Simulation summary

With hybrid DFT (HSE06), we obtain for CaZnO2 in Cmcm, #63 a calculated E_g of 3.8 eV.